Formula & Symmetry & Theory & Shear modulus G [GPa] & E [GPa] \\
\hline
ErNaP2S6 & #2 & DFT-r2SCAN & 17 & 43 \\
MgBaPF & #129 & DFT-r2SCAN & 31 & 78 \\
Ni3Sm3Sb4 & #220 & DFT-r2SCAN & 34 & 91 \\
CdTlLiSe3 & #8 & r²SCAN+rVV10 & 13 & 35 \\
rucklidgeite (Bi2PbTe4) & #166 & r²SCAN+rVV10 & 22 & 53 \\
realgar (As4S4) & - & r²SCAN+rVV10 & 9 & 22 \\
CaNa2Si4 & #166 & DFT-r2SCAN & 18 & 45 \\
Zr6Hf3N & #36 & DFT-r2SCAN & 60 & 151 \\
Al3U2Si & #166 & DFT-r2SCAN & 47 & 118 \\
Sc2PtSn & P21/m & r²SCAN+rVV10 & 51 & 131 \\
Co6Mn5Ge & #164 & DFT-r2SCAN & 121 & 304 \\
GaCa6N5 & #193 & DFT-r2SCAN & 34 & 89 \\
MoV7Cu16Cs8Se32 & #1 & r²SCAN+rVV10 & 10 & 27 \\
SrNb2O6 & P21/c & DFT-r2SCAN & 62 & 159 \\
γ-WFe2O6 & - & DFT-r2SCAN & 73 & 195 \\
Cd3Li2O4 & #166 & DFT-r2SCAN & 54 & 142 \\
Co6GeB2 & #71 & DFT-r2SCAN & 109 & 283 \\
NbTaCu6Te8 & #115 & r²SCAN+rVV10 & 25 & 62 \\
WPd7 & I4/mmm & DFT-PBEsol & 86 & 230 \\
TaTi3N & #221 & r²SCAN+rVV10 & 99 & 254 \\
Ca7Ba6 & #12 & DFT-PBEsol & 6 & 16 \\
W3Ta13 & #38 & DFT-r2SCAN & 64 & 175 \\
Ir16Hf15MgLa8 & #115 & DFT-r2SCAN & 27 & 75 \\
tetragonal scheelite BiVO4 & I41/a & r²SCAN+rVV10 & 50 & 135 \\